Simulation summary

Q: What does DFT (r2SCAN) give for LaAgAsF [P4/nmm]?
A: The modulus of rigidity is 46.0 GPa, the Young's modulus is 118 GPa, the Poisson ratio is 0.29, the density is 7.37 g/cc, the modulus of hydrostatic compression is 90.4 GPa and the AU is 0.31.

Q: What does r2SCAN+U give for GaV2O5 [C2/c]?
A: The modulus of rigidity is 72.6 GPa, the Young's modulus is 188 GPa, the Poisson ratio is 0.30, the density is 4.40 g/cc, the modulus of hydrostatic compression is 150 GPa and the AU is 0.41.

Task: estimate the DFT (r2SCAN) result for Ag1 Er1 Ge1 [P-62m].
Answer: modulus of rigidity 58.9 GPa, Young's modulus 147 GPa, Poisson ratio 0.24, density 9.60 g/cc, modulus of hydrostatic compression 95.4 GPa and AU 0.06

Q: What does DFT (r2SCAN) give for Al2 Co1 Sc1 [Cmcm]?
A: The modulus of rigidity is 59.3 GPa, the Young's modulus is 152 GPa, the Poisson ratio is 0.28, the density is 4.17 g/cc, the modulus of hydrostatic compression is 113 GPa and the AU is 0.82.

Task: estimate the DFT (r2SCAN) result for In2MoTeO8 [Cmmm].
Answer: modulus of rigidity 82.3 GPa, Young's modulus 206 GPa, Poisson ratio 0.25, density 6.50 g/cc, modulus of hydrostatic compression 134 GPa and AU 2.3

Task: estimate the DFT (r2SCAN) result for Ga1 Nb1 Rh2 [I4/mmm].
Answer: modulus of rigidity 77.0 GPa, Young's modulus 208 GPa, Poisson ratio 0.35, density 10.4 g/cc, modulus of hydrostatic compression 231 GPa and AU 1.4

Task: estimate the DFT (r2SCAN) result for V5Mo4Ru [P4/mmm].
Answer: modulus of rigidity 80.5 GPa, Young's modulus 218 GPa, Poisson ratio 0.35, density 8.71 g/cc, modulus of hydrostatic compression 246 GPa and AU 1.1

Q: What does DFT (r2SCAN) give for Al4 Sc1 Y5 [P4/mmm]?
A: The modulus of rigidity is 38.2 GPa, the Young's modulus is 94.9 GPa, the Poisson ratio is 0.24, the density is 4.02 g/cc, the modulus of hydrostatic compression is 61.1 GPa and the AU is 2.4.